DFT results

Cd4MgS5 [I-4m2] was studied in PBEsol, where its theoretical lowest direct bandgap equals 1.348 eV.

Within HSE06, K2ZnGeCl6 [R3] (+3% biaxial strain in the (10-10) plane) is found to have a theoretical lowest direct bandgap of 4.923 eV, a strain energy per atom of 1.978 meV/atom and a half-trace of the in-plane stress tensor (compression negative) of 0.312 GPa.

Within HSE06, CdHgZn4Te6 [P3m1] is found to have a theoretical lowest direct bandgap of 1.224 eV.

Within HSE06, orthorhombic LaYO3 [Pnma] is found to have a theoretical lowest direct bandgap of 6.353 eV.

AgInSTe [I212121] was studied in revM11, where its theoretical lowest direct bandgap equals 5.346 eV.

YInGaAlP4 [Pm] was studied in DD-r2SCANH, where its theoretical lowest direct bandgap equals 2.114 eV.

Li2SiSe3 [Imm2] was studied in HSE06, where its theoretical lowest direct bandgap equals 1.826 eV.

InO [I4/mmm] ((001) in-plane biaxial strain of +2%, no out-of-plane cell relaxation) was studied in HSE06, where its theoretical lowest direct bandgap equals 1.250 eV.

stannite Cu2HgGeS4 [I-42m] (-0.5% biaxial strain in the (110) plane) was studied in GAM, where its theoretical lowest direct bandgap equals 0.317 eV. As measured, unstrained Cu2HgGeS4 (high-temperature orthorhombic, Pmn21) has a band gap of 1.6 eV.

SbSCl [C2/m] was studied in GW (G₀W₀@r2SCAN), where its theoretical lowest direct bandgap equals 2.678 eV.

Within SCAN, Mg2Zn3Se5 [R3m] is found to have a theoretical lowest direct bandgap of 2.043 eV.

Within HSE12s, YScAl2N4 [C2/m] ((010) in-plane biaxial strain of +2.4%, no out-of-plane cell relaxation) is found to have a theoretical lowest direct bandgap of 2.755 eV.

Within HSE06, AlB2As3 [I-4m2] is found to have a theoretical lowest direct bandgap of 1.444 eV.

Zn8Se3Te5 [P3m1] was studied in DD-RSH-CAM, where its theoretical lowest direct bandgap equals 1.879 eV.

HfGeN2O [I4mm] was studied in r²SCAN, where its theoretical lowest direct bandgap equals 1.308 eV.

BiTlF6 [R-3] ((10-10) in-plane biaxial strain of +2.4%, no out-of-plane cell relaxation) was studied in TASK, where its theoretical lowest direct bandgap equals 3.906 eV.

Within HSE06, B5N3PAs [Imm2] (biaxially strained by +3% in the (100) plane) is found to have a theoretical lowest direct bandgap of 1.175 eV.

Within HSE12, 4H-ZnS [P6_3mc] (+2% strain applied along the [11-20] axis) is found to have a theoretical lowest direct bandgap of 3.712 eV. Experiment gives unstrained ZnS (4H, P63mc) a band gap of 3.85 eV.

Within TPSSh, RbScO2 [P6_3/mmc] is found to have a theoretical lowest direct bandgap of 5.003 eV.

Ba3SrNb2O9 [P-3m1] (+1.2% biaxial strain in the (0001) plane) was studied in M08-SO, where its theoretical lowest direct bandgap equals 7.392 eV.

elpasolite Cs2LiLaCl6 [Fm-3m] was studied in HSE06, where its theoretical lowest direct bandgap equals 6.423 eV.

Within HSE06, ThNBr [P4/nmm] (-1.5% biaxial strain in the (001) plane) (remark: doubtful: it relaxed to a cell whose proportions differ from the given one's by over 8%) is found to have a theoretical lowest direct bandgap of 4.121 eV, a strain energy per atom of 5.951 meV/atom and a half-trace of the in-plane stress tensor (compression negative) of -2.642 GPa.

Al4P3As [Amm2] ((010) in-plane biaxial strain of -4.5%, no out-of-plane cell relaxation) was studied in HSE06, where its theoretical lowest direct bandgap equals 1.531 eV.

Within DD-PBE0+SOC, Mg2SiO4 [Cmc21] is found to have a theoretical lowest direct bandgap of 8.305 eV. In the lab, Mg2SiO4 (forsterite, Pnma) shows an optical gap of 7.5 eV (single crystal, onset of absorption, possibly excitonic, band gap may be higher, optical transmission).